DFT results

Within PBEsol + Kubo-Greenwood, antisite disorder in Al3Ti [I4/mmm] (D022 structure, long-range order parameter 0.00, where 1 is ordered and 0 random, begun with parallel moments, atoms at rest, averaged over directions, two spin channels in parallel) (remark: not checked against measurements; spin mixing could raise it; a cell changed shape, which a film might not allow; relaxed without spin) is found to have a residual resistivity ρ_0 of 113 micro-ohm cm.
Within LDA + Kubo-Greenwood on PBEsol geometries, randomly placed Nb atoms on W sites in W [Im-3m] (12.0 per 100 lattice sites, atoms at rest, averaged over directions) (remark: the extrapolation to zero broadening is over 20% unsure; spin-orbit coupling, which is left out, would probably raise it) is found to have a residual resistivity ρ_0 of 3.1 micro-ohm cm and a ratio of residual resistivity ρ_0 to defect content of 0.26 μΩ cm per % of sites.
Randomly placed Zn atoms on Si sites in NiSi [Pnma] (12.0 per 100 lattice sites, or 24% of the Si sites, atoms at rest, averaged over directions) was studied in LDA + Kubo-Greenwood on PBEsol geometries (remark: a cell changed shape, which a film might not allow), where its residual resistivity ρ_0 equals 41.2 micro-ohm cm and its ratio of residual resistivity ρ_0 to defect content equals 3.4 μΩ cm per % of sites.
Within r2SCAN + Kubo-Greenwood on PBEsol geometries, Al randomly substituted for Sc in Sc2Al [P6_3/mmc] (5.9 per 100 lattice sites, or 9% of the Sc sites, atoms at rest, averaged over directions) is found to have a residual resistivity ρ_0 of 130 micro-ohm cm and a ratio of residual resistivity ρ_0 to defect content of 22 μΩ cm per % of sites.
Within LDA + Kubo-Greenwood on PBEsol geometries, vacancies created by randomly removing Zr atoms in Zr3Al [Pm-3m] (5.8 per 100 lattice sites, or 8% of the Zr sites, atoms at rest, averaged over directions) is found to have a residual resistivity ρ_0 of 117 micro-ohm cm and a ratio of residual resistivity ρ_0 to defect content of 20 μΩ cm per % of sites.
amorphous Ru30Al45N25 (melt-quenched, atoms at rest) was studied in r2SCAN + Kubo-Greenwood on PBEsol geometries (remark: this method missed its lab check on glasses; the true value may be far higher, owing to localization; its elements have begun to separate, so it may depend on the cell's size; not fully relaxed; a learned potential made the glass), where its residual resistivity equals 463 micro-ohm cm.
Zn randomly substituted for Ta in tantalum [Im-3m] (12.0 per 100 lattice sites, atoms at rest, averaged over directions) was studied in PBEsol + Kubo-Greenwood, where its residual resistivity ρ_0 equals 57.1 micro-ohm cm and its ratio of residual resistivity ρ_0 to defect content equals 4.8 μΩ cm per % of sites.
amorphous Rh50Ti50 (melt-quenched, atoms at rest) was studied in r2SCAN + Kubo-Greenwood on PBEsol geometries (remark: this method missed its lab check on glasses; a learned potential made the glass), where its residual resistivity equals 193 micro-ohm cm.
Zn randomly substituted for Ru in ruthenium aluminide [Pm-3m] (6.1 per 100 lattice sites, or 12% of the Ru sites, atoms at rest, averaged over directions) was studied in PBEsol + Kubo-Greenwood, where its residual resistivity ρ_0 equals 41.0 micro-ohm cm and its ratio of residual resistivity ρ_0 to defect content equals 6.7 μΩ cm per % of sites.
Rh randomly substituted for Mo in molybdenum [Im-3m] (3.0 per 100 lattice sites, atoms at rest, averaged over directions) was studied in PBEsol + Kubo-Greenwood, where its residual resistivity ρ_0 equals 15.5 micro-ohm cm and its ratio of residual resistivity ρ_0 to defect content equals 5.2 μΩ cm per % of sites.
Randomly placed Co atoms on Al sites in Al [Fm-3m] (12.0 per 100 lattice sites, begun with parallel moments, atoms at rest, averaged over directions, two spin channels in parallel) was studied in PBEsol + Kubo-Greenwood (remark: spin mixing could raise it), where its residual resistivity ρ_0 equals 42.0 micro-ohm cm and its ratio of residual resistivity ρ_0 to defect content equals 3.5 μΩ cm per % of sites.
Within r2SCAN + Kubo-Greenwood on PBEsol geometries, Ru randomly substituted for Hf in hafnium nitride [Fm-3m] (12.0 per 100 lattice sites, or 24% of the Hf sites, atoms at rest, averaged over directions) (remark: the true value may be far higher, owing to localization; not fully relaxed) is found to have a residual resistivity ρ_0 of 537 micro-ohm cm and a ratio of residual resistivity ρ_0 to defect content of 45 μΩ cm per % of sites.
Within LDA + Kubo-Greenwood on PBEsol geometries, structurally amorphous Ru36Mo54N10 (melt-quenched, atoms at rest) (remark: the same calculation in r2SCAN missed its lab check on glasses; a learned potential made the glass) is found to have a residual resistivity of 111 micro-ohm cm.
Within PBEsol + Kubo-Greenwood, Ta randomly substituted for Cu in copper [Fm-3m] (2.9 per 100 lattice sites, atoms at rest, averaged over directions) is found to have a residual resistivity ρ_0 of 36.5 micro-ohm cm and a ratio of residual resistivity ρ_0 to defect content of 13 μΩ cm per % of sites.
Within LDA + Kubo-Greenwood on PBEsol geometries, vacancies created by randomly removing Cr atoms in trichromium silicide [Pm-3n] (6.2 per 100 lattice sites, or 8% of the Cr sites, begun with parallel moments, atoms at rest, averaged over directions, two spin channels in parallel) (remark: spin mixing could raise it; from only one cell) is found to have a residual resistivity ρ_0 of 104 micro-ohm cm and a ratio of residual resistivity ρ_0 to defect content of 17 μΩ cm per % of sites.
Randomly placed Y vacancies in Al3Y [P63/mmc] (6.2 per 100 lattice sites, or 25% of the Y sites, atoms at rest, averaged over directions) was studied in r2SCAN + Kubo-Greenwood on PBEsol geometries (remark: a cell changed shape, which a film might not allow), where its residual resistivity ρ_0 equals 75.8 micro-ohm cm and its ratio of residual resistivity ρ_0 to defect content equals 12 μΩ cm per % of sites.
Within LDA + Kubo-Greenwood on PBEsol geometries, randomly placed Cu atoms on Ta sites in Ta2N [P-3m1] (12.1 per 100 lattice sites, or 18% of the Ta sites, atoms at rest, averaged over directions) is found to have a residual resistivity ρ_0 of 194 micro-ohm cm and a ratio of residual resistivity ρ_0 to defect content of 16 μΩ cm per % of sites.
Within LDA + Kubo-Greenwood on PBEsol geometries, Zr randomly substituted for Ru in ruthenium [P6_3/mmc] (3.1 per 100 lattice sites, atoms at rest, averaged over directions) is found to have a residual resistivity ρ_0 of 12.9 micro-ohm cm and a ratio of residual resistivity ρ_0 to defect content of 4.1 μΩ cm per % of sites.
Within PBEsol + Kubo-Greenwood, atomic site-swapping disorder in Zr4Al3 [P6/mmm] (long-range order parameter 0.01, where 1 is ordered and 0 random, atoms at rest, averaged over directions) (remark: not checked against measurements; the lattice partly rebuilt itself on relaxing; a cell changed shape, which a film might not allow) is found to have a residual resistivity ρ_0 of 171 micro-ohm cm.
Within LDA + Kubo-Greenwood on PBEsol geometries, amorphous Ru72Si18N10 (melt-quenched, atoms at rest) (remark: the same calculation in r2SCAN missed its lab check on glasses; quenched so fast that a real film may be bonded otherwise; a learned potential made the glass) is found to have a residual resistivity of 135 micro-ohm cm.
Within PBEsol + Kubo-Greenwood, randomly placed Al atoms on Ni sites in Ni3Al [Pm-3m] (5.8 per 100 lattice sites, or 8% of the Ni sites, begun with parallel moments, atoms at rest, averaged over directions, two spin channels in parallel) (remark: the extrapolation to zero broadening is over 20% unsure; spin mixing could raise it; spin-orbit coupling, which is left out, would probably raise it; any ferromagnetism of this host is weak, and may not be real) is found to have a residual resistivity ρ_0 of 52.4 micro-ohm cm and a ratio of residual resistivity ρ_0 to defect content of 9.1 μΩ cm per % of sites.
Si randomly substituted for Al in rhodium aluminide [Pm-3m] (2.8 per 100 lattice sites, or 6% of the Al sites, atoms at rest, averaged over directions) was studied in LDA + Kubo-Greenwood on PBEsol geometries (remark: the extrapolation to zero broadening is over 20% unsure), where its residual resistivity ρ_0 equals 5.1 micro-ohm cm and its ratio of residual resistivity ρ_0 to defect content equals 1.8 μΩ cm per % of sites.
Ar randomly substituted for Rh in rhodium [Fm-3m] (2.9 per 100 lattice sites, atoms at rest, averaged over directions) was studied in LDA + Kubo-Greenwood on PBEsol geometries, where its residual resistivity ρ_0 equals 11.6 micro-ohm cm and its ratio of residual resistivity ρ_0 to defect content equals 4.0 μΩ cm per % of sites.